Simulation summary

B3 beryllium telluride, under +0.75% shear between [110] and [001]; GFN1-xTB (tight binding); total energy per atom referenced to zero strain 0.274 meV per atom; σ_shear 0.565 GPa